Simulation summary

According to TPSS, Cu₂HgGeTeS₂Se (No. 8) (remark: doubtful: it includes the strain energy of another functional's geometry) has an enthalpy of mixing ΔH_mix from the Cm end members Cu₂HgGeS₃Se and Cu₂HgGeTe₃Se of 20.82 meV atom⁻¹.

At the DFT-r2SCAN level, ordered Mg₀.₅Cd₀.₂₅Zn₀.₂₅Te₀.₅Se₀.₅ (No. 25) shows a total (electronic + ionic) dielectric constant of 9.

At the r²SCAN+D3(BJ) level, Ga₃ScO₆ (No. 148) (remark: without LO-TO splitting) shows a highest phonon wavenumber at q = 0 (without LO–TO splitting) of 751 1/cm.

According to DFT-r2SCAN, CuAgHgSnSe₂Te₂ (No. 5) ((010)-plane biaxial strain: +1.6%, cell clamped out of plane) has a mean nearest-neighbour distance of 2.581 Å, a d_min(Sn–first shell) of 2.621 Å and a largest Sn–ligand distance in the first coordination shell of 2.807 Å.

At the AM05 level, Sc₃IrGa₂Al₃ (No. 189) shows a DOS near E_F (about ±0.2 eV) of 0.370 states/eV per atom.

According to PBEsol+DMFT, NbMn4Cd (F-43m) (on the lattice of NbMn4In) has a largest persistent d-electron local moment in the paramagnet of 3.084 Bohr magnetons and an instantaneous d-shell moment (maximum over sites) of 3.389 Bohr magnetons.

According to DFT-r2SCAN, IrRhPt₁₀ (No. 139) (biaxially strained by -1.5% in the (001) plane) has a length of lattice vector a of 3.858 Å, a c of 24.01 Å, a volumetric mass density of 20.87 g/cm3, a mean nearest-neighbour distance of 2.726 Å, a d_min(Rh–first shell) of 2.723 Å and a largest Rh–ligand distance in the first coordination shell of 2.728 Å.

At the HSE06+BSE level, MgNiO₂ (No. 47) shows a binding energy E_b of the lowest-energy direct exciton of 3.424 eV.

According to DFT-PBEsol, pseudocubic Si₃P₄ (No. 215) has a lowest zone-center optical phonon frequency (negative if imaginary) of 142.5 1/cm.

At the DFT-r2SCAN level, Mg2TaIn (P4/mmm) shows a calculated E_gap of 0.0 eV.

According to DFT-r2SCAN, ordered GaP₀.₂₅Sb₀.₇₅ (No. 8) (biaxially strained by -1.6% in the (001) plane) has a volume per atom of 26 Å³ per atom.

At the DFT-r2SCAN level, Y₂ScInO (No. 123) shows a c-axis resistivity scaling figure of merit (ρ_0λ) of 14.41 10⁻¹⁶ Ω m².